RPBE//r²SCAN+rVV10 gives the ligand transfer O* + SOF2 → O-SOF* + F*, which hands F to a top Si atom (originally bonded to 4 O) on a-SiO2 carrying 1.4 free OH nm⁻² (1.45 nm² cell) (remark: not checked against measurements; one patch of a glass that a learned potential made; the site is in a strained three-membered ring; the surface is metastable, as it has a lower form) an intrinsic activation energy (relative to the adsorbed reactant) of 1.37 eV, a transition-state energy vs. reactants at infinite separation of 1.53 eV, an activation energy of the reverse reaction of 2.57 eV and an E_a,overall (largest rise from any state to a later one) of 1.53 eV.

r²SCAN+rVV10 gives the reaction Si-C + H2S → Si-SH + H-C of one molecule with one Si-C bond in amorphous Si40C44H60 (SiC:H, [H] = 42 at.%) (at one 1.88 Å bond picked as typical, with the attacked Si bonded to 4 C, and the leaving C to 2 H and 2 Si at angles of 107°, 108° and 111° to the bond) (remark: not checked against measurements; the glass is a bond-switching model) a pre-reaction complex (PRC) formation energy from the free gas molecule and the empty glass host of -0.23 eV.

r²SCAN+rVV10 gives monoclinic ZrO2, space group P21/c, with Sr on 6.25% and Nb on 12.5% of cation sites (stress-free, one quasi-random Zr26Nb4Sr2O64 cell) an O effective coordination number of 3.3 and a mean bond length at O sites of 2.129 Å.

ωB97X-D3(BJ) gives the gas-phase ligand exchange ScCp2Cl + AlH3 → ScHCpCl + AlH2Cp a reaction entropy ΔS_r (298 K, 1 bar) of 40.7 J/(mol K) and a zero-point energy difference (products minus reactants) of -2.0 kJ mol⁻¹.

PBEsol gives the band of the In-O stretch of O bonded to Ga, In and Sn (mixed with the Sn-O stretch of O bonded to Ga, In and Sn; one mode per cell) at the reacting site before the step O-SnMe3* + H2O → O-SnMe2(OH)* + CH4 (earlier: SnMe4 binds at O-H and loses Me as CH4) on a-InGaZnO4 terminated by OH at an areal density of 6.9 nm⁻² (1.2 nm² cell) (remark: not checked against measurements; one small patch, and a learned potential made the glass) a surface-normal component of the infrared intensity per cell of 4.5 km/mol.

r²SCAN gives the C-doped Σ3 (111)[1-10] coherent twin grain boundary of fcc Rh (interstitial, 5.33 solute atoms per nm²) (remark: the solute's site lies off the boundary plane) a minimum C-Rh distance of 2.00 Å, a Bader charge of the C solute of -0.58 e and an expansion normal to the boundary relative to the clean boundary of 0.29 Å.

r²SCAN with HSE06 band edges predicts that interstitial Co in cubic Sc2O3 in Ia-3 (in the growth that favours it most, with chemical potentials relative to the elements of 0 eV for Co) (remark: a lower state may be missing; not checked against measurements) has a defect formation energy ΔH_D,q (q = -3, E_F = E_V) of 20.20 eV and a formation energy (E_F = E_g/2) of 2.26 eV.

rev-vdW-DF2 gives the reaction Mo(CH2CHCH2)Cp(CO)2* + O* → Mo(cyclo[CCHCHCHCH])(CH2CHCH2)(CO)2* + OH* on Mo(111) (remark: this method puts whole depositions too far uphill) a reaction energy at infinite separation of the adsorbed species of 0.54 eV.